Calculations on the (001) surface of Pt4Cu5Ge in P-1, triclinic (11.5 Å thin film) with DFT-LDA (remark: doubtful: the average over energy may be far from the value at the Fermi level itself, and can even change the other way) yield a density of states within about 0.2 eV of the Fermi level of 0.344 states/eV per atom.
With DFT (PBEsol), we obtain for Bi_{Ta} in MAX-phase Ta2GaC (1/16 substitution) a density of states within about 0.4 eV of the Fermi level of 0.361 states/eV per atom.